crystal & case & method & remark & result \\
\hline
rock-salt MgO with 2 B for Mg and 2 N for O in 16 formula units & lowest arrangement found, stress-free, space group Cc, pseudocubic axes a ≤ b ≤ c, single domain at 0 K and fixed strain & DFT (PBEsol) & not checked against measurements; the rock-salt cell is probably only metastable; r2SCAN+rVV10 misses the rise in permittivity seen in real (Be,Mg)O films & large-signal permittivity along c over ±1 MV/cm 11.1; P$_{c}$(E$_{c}$ = 1 MV/cm) − P$_{c}$(0) for a field along c 0.89 μC cm⁻²; ESD at 1 MV/cm along c 0.45 J/cm³ \\
perovskite LaLuO3 & (110) film at +2% biaxial strain, space group Pnma, pseudocubic axes a ≤ b, single domain at 0 K and fixed strain & r2SCAN+rVV10 with PBEsol's Born charges and ε∞ & not checked against measurements & out-of-plane ε$_{r}$ between E = −1 and +1 MV/cm 29.1; through-thickness polarization induced by a 1 MV/cm field 2.49 μC cm⁻²; energy density ∫E dP on charging to 1 MV/cm along the surface normal 1.26 J/cm³ \\
perovskite SrHfO3 with 2 Na for Sr and 1 O vacancy in 8 formula units & lowest arrangement found, stress-free, space group Pm, pseudocubic axes a ≤ b ≤ c, single domain at 0 K and fixed strain & DFT-LDA & not checked against measurements & large-signal permittivity along c over ±1 MV/cm 26.7; P$_{c}$(E$_{c}$ = 1 MV/cm) − P$_{c}$(0) for a field along c 2.28 μC cm⁻²; ESD at 1 MV/cm along c 1.14 J/cm³ \\
perovskite SrZrO3 with 1 In for Zr and 1 interstitial H in 8 formula units & lowest arrangement found, stress-free, space group P1, pseudocubic axes a ≤ b ≤ c, single domain at 0 K and fixed strain & r2SCAN+rVV10 with PBEsol's Born charges and ε∞ & not checked against measurements; the cell is polar, so this may be a frozen ferroelectric's response & large-signal permittivity along c over ±1 MV/cm 35.3; induced polarization at 1 MV/cm in the stiffer direction along the c axis 3.04 μC cm⁻²; stored energy density at 1 MV/cm along c (stiffer field polarity) 1.51 J/cm³; dielectric polarization induced by a c-axis bias of 1 MV/cm of the softer polarity 3.04 μC cm⁻²; stored energy density W at E = 1 MV/cm (E ∥ c, softer sense) 1.52 J/cm³ \\
(Na, Nb) co-substituted perovskite SrTiO$_{3}$ (2 Na on Sr sites and 2 Nb on Ti sites per 8 formula units) & one quasi-random cell, stress-free, space group Cm, pseudocubic axes a ≤ b ≤ c, single domain at 0 K and fixed strain & DFT-LDA & the same calculation in r2SCAN+rVV10 missed its lab check; functionals give different space groups; seems to include a switch that may be irreversible; the cell is polar, so this may be a frozen ferroelectric's response; omits the quantum motion that keeps real SrTiO3 non-polar & large-signal permittivity along c over ±1 MV/cm 228; induced polarization at 1 MV/cm in the stiffer direction along the c axis 10.08 μC cm⁻²; stored energy density at 1 MV/cm along c (stiffer field polarity) 4.36 J/cm³; dielectric polarization induced by a c-axis bias of 1 MV/cm of the softer polarity 30.10 μC cm⁻²; stored energy density W at E = 1 MV/cm (E ∥ c, softer sense) 12.16 J/cm³ \\
rutile TiO2 with 1 Ce for Ti in 16 formula units & stress-free, space group Fmm2, the ideal rutile cell's axes a ≤ b, single domain at 0 K and fixed strain & DFT-LDA & the same calculation in r2SCAN+rVV10 missed its lab check; the rutile cell can't hold a distortion that may lower it; functionals disagree on how polar it is; the cell is polar, so this may be a frozen ferroelectric's response; its symmetry isn't settled; undoped rutile TiO2 comes out much too soft & effective dielectric constant along the b axis over a ±1 MV/cm field range 230; electric-field-induced polarisation at 1 MV/cm along the stiffer of +b and −b 19.66 μC cm⁻²; stored energy density ∫E dP from 0 to 1 MV/cm along b, on the stiffer side of the P–E curve 6.84 J/cm³; induced polarisation along the b axis at 1 MV/cm (softer polarity) 20.97 μC cm⁻²; stored energy density ∫E dP from 0 to 1 MV/cm along b, on the softer side of the P–E curve 7.35 J/cm³ \\
perovskite BaZrO3 with 2 Nd for Ba and 1 Ba vacancy in 8 formula units & lowest arrangement found, stress-free, space group Pmm2, pseudocubic axes a ≤ b ≤ c, single domain at 0 K and fixed strain & DFT (PBEsol) & not checked against measurements; the cell is polar, so this may be a frozen ferroelectric's response & large-signal permittivity along c over ±1 MV/cm 42.3; P$_{c}$(E$_{c}$ = 1 MV/cm) − P$_{c}$(0) for a field along c 3.66 μC cm⁻²; ESD at 1 MV/cm along c 1.85 J/cm³ \\
Ruddlesden-Popper-type Ba$_{4}$Hf$_{3}$O$_{10}$ & (001) film at 0% biaxial strain, space group I4/mmm, the ideal Ruddlesden-Popper cell's axes a ≤ b, single domain at 0 K and fixed strain & DFT-LDA & not checked against measurements; its symmetry isn't settled & out-of-plane ε$_{r}$ between E = −1 and +1 MV/cm 25.7; through-thickness polarization induced by a 1 MV/cm field 2.18 μC cm⁻²; energy density ∫E dP on charging to 1 MV/cm along the surface normal 1.09 J/cm³ \\